orthorhombic Sc$_{4}$Pd$_{3}$AuAg$_{4}$ (space group Imm2, #44) was studied in r²SCAN, where its average nearest-neighbor distance around Pd (CN = 10) equals 2.874 angstrom.